First-principles data

| compound | space group | theory | compression modulus [GPa] |
|---|---|---|---|
| LaRuRhB2 | #22 | r2SCAN meta-GGA | 174 |
| SrMg3Cu8 | R3m | r2SCAN meta-GGA | 84 |
| Pd5ZnSb | #123 | r2SCAN meta-GGA | 152 |
| V5Ru6Si | #10 | r2SCAN meta-GGA | 267 |
| NaCoPO4 | #14 | r2SCAN+U | 50 |
| Tl2SiF6 | #225 | r2SCAN meta-GGA | 26 |
| RhS4 | #14 | r2SCAN+rVV10 | 39 |
| Cr2CAs | R-3m | r2SCAN meta-GGA | 167 |